DFT results

MoSSe (Pm, No. 6) by DFT (LDA) -> cell volume per atom 18 Å3/atom
ordered Cd0.25Zn0.75O (P3m1, No. 156), neutral Zn interstitial (Zn_i), supercell of 32 atoms by DFT-PBEsol -> largest atomic shift in the host crystal 1.252 Å
Sc2AgGeN4 (P-6m2) by DFT (LDA) (remark: doubtful) -> D(E) averaged from about 0.4 eV below to about 0.4 eV above EF 0.226 states/eV per atom
AsNa(100) surface (P2_12_12_1, No. 19), thickness t = 11.8 Å by DFT-PBEsol -> E_surf 0.5 J m⁻²
Ge3SiC (R3m) by DFT (LDA) -> calculated energy gap between occupied and unoccupied states 0.085 eV
NbS3TeW (P3m1, No. 156), Ta-for-Nb substitution (TaNb), substituted fraction x = 1/4 by DFT (LDA) (remark: doubtful) -> D(E) averaged from about 0.4 eV below to about 0.4 eV above EF 0.474 states/eV per atom
HfSi2Ta(11-20) surface (R-3m, No. 166), thickness t = 7.3 Å by DFT-PBE -> D(E) averaged from about 0.2 eV below to about 0.2 eV above EF 0.518 states/eV per atom
ordered Hg0.5Zn0.5S0.5Se0.5(11-20) surface (P3m1, No. 156), thickness t = 8.0 Å by PW91 -> calculated energy gap 1.3 eV
CNb2Si (P4/mmm, No. 123) by PET-OMAD-S (machine-learned potential) -> formation energy -0.1 eV atom⁻¹
Pt3SSe5 (P31m, No. 157), nanosheet, 1-layer by DFT-HSE06 -> calculated energy gap 2.1 eV
CaGe2MgSi2(11-20) surface (R3m, No. 160), thickness t = 7.7 Å by DFT-r2SCAN -> E_vac − EF 4.0 eV
Zn3S2Se (Imm2), (010) surface, 11.6 Å film by PBEsol+D3(BJ) -> E_surf 0.9 J m⁻²